According to PET-OMat-S (machine-learned potential), Sb substituting for Pb (site 1 of 2) in Pb3SnSe4 (Pmn21) (1 in 12) has a ΔE_sub of 1.0 eV.

At the r²SCAN level, MoNb5Ti2 (I4/mmm, no. 139) shows a unit cell dimension a of 4.599 Å, a cell length c of 13.18 Å, a mass per unit volume of 7.816 g/cm^3, an average nearest-neighbor distance of 2.809 Å and a smallest interatomic separation of 2.791 Å.

At the HISS level, the (010) facet of NiCoTi2Si2 (Pmc2_1, no. 26) (13.8 Å slab) shows a mean density of states in a window of roughly ±0.2 eV centred on EF of 0.366 states/eV per atom.

According to SevenNet-0 (machine-learned potential), tin substituting for tantalum (16-fold site) in Co7Nb3Ta3 (R3m, no. 160) (1 in every 12 substituted) has a ΔE_sub of 0.6 eV.

At the MS-PBEl level, C (P6/mmm) shows a calculated E_gap (HOMO-LUMO) of 0.000 eV.

At the HSE level, a (110) surface slab of Fr2Se (t ≈ 15 Å, outermost Fr atoms replaced with K) shows an EA of 2.1 eV.

Experiment gives undoped AlN (zincblende, F-43m) a band gap of 5.34 eV. According to GGA-PBEsol, hafnium substituting for aluminum in zincblende AlN (x_Hf = 12.5%) has a calculated largest energy gap near the Fermi level of 3.257 eV and a calculated E_gap (HOMO-LUMO) of 0.000 eV.

According to HSE, lithium substituting for iridium in rutile-type IrO2 (1 in every 8 substituted) has a ΔE_sub of -0.3 eV.

At the HSE06+D3(BJ) level, silver substituting for zinc in beta-ZnC2O4 (1 in every 4 substituted) shows a calculated largest energy gap near the Fermi level of 2.442 eV, a calculated E_gap (HOMO-LUMO) of 1.786 eV, a net spin magnetization integrated over the cell of 1 μB and a largest local magnetic moment (spin contribution) of 0.563 μB.

At the HSEsol level, the (101) facet of CuSO4 (P-42c, no. 112) (7.9 Å slab) shows a largest local magnetic moment (spin contribution) of 0.731 μB.

According to GGA-PBEsol, Ni4Co2Fe3Mn3 (P4mm, no. 99) has a unit cell dimension a of 2.438 Å and a cell length c of 21.14 Å.

At the r²SCAN+SOC level, a neutral bismuth vacancy defect in Bi2AuSb (R-3m, no. 166) (simulation box of 28 atoms) shows a mean density of states in a window of roughly ±0.4 eV centred on EF of 0.477 states/eV per atom.